Computed values

Q: What does GGA-PBEsol give for Hg3Sb2 (space group Pn-3m)?
A: The heat of formation is 0.2 eV per atom.

Q: What does GGA-PBEsol give for TaI4 (tantalum(IV) iodide) (space group #124)?
A: The heat of formation is -0.6 eV per atom.

Task: estimate the LAK result for Sc2O2Te (space group I4/mmm).
Answer: heat of formation -2.9 eV per atom

Q: What does r2SCAN meta-GGA give for Ba4HfZrTi2O12 (space group Amm2) (remark: doubtful: it includes the strain energy of another functional's geometry)?
A: The heat of formation is -3.5 eV per atom.

Task: estimate the DFT-LDA result for InB3N4 (space group #187).
Answer: heat of formation 0.6 eV per atom

Q: What does DFT-LDA give for ZnGeAl (space group #99)?
A: The heat of formation is 0.2 eV per atom.

Q: What does RPBE give for β-gallia (remark: doubtful: it includes the strain energy of another functional's geometry)?
A: The heat of formation is -1.6 eV per atom.
In the lab, Ga2O3 (C2/m) shows a formation enthalpy of -1080 kJ/mol (298 K).

Task: estimate the r2SCAN meta-GGA result for Cr3FeAs4 (space group #10) (remark: doubtful: it includes the strain energy of another functional's geometry).
Answer: heat of formation -0.2 eV per atom

Q: What does PET-MAD-S 1.6 (machine-learned potential) give for CsRbZrF6 (space group P-3m1) (P-3m1 order with 0% unlike pairs)?
A: The heat of formation is -3.7 eV per atom.

Q: What does MACE-MPA-0 (machine-learned potential) give for FeZn3Ni3Ge (space group P4mm)?
A: The heat of formation is -0.1 eV per atom.

Task: estimate the DFT-LDA result for Mn2SeTe (space group R3m) (spins ferromagnetic) (remark: doubtful: it includes the strain energy of another functional's geometry).
Answer: heat of formation 0.3 eV per atom

Task: estimate the r2SCAN meta-GGA result for SnWO5 (space group Amm2) (remark: doubtful: it includes the strain energy of another functional's geometry).
Answer: heat of formation -1.9 eV per atom